* PtNi5GeSi5 in Pm, neutral Ni vacancy (site 3 of 5), 24-atom host supercell, chemical potentials taken from the elemental phases: HSE06 hybrid DFT (remark: doubtful: it includes the strain energy of another functional's geometry) defect formation enthalpy ΔHf 1.90 eV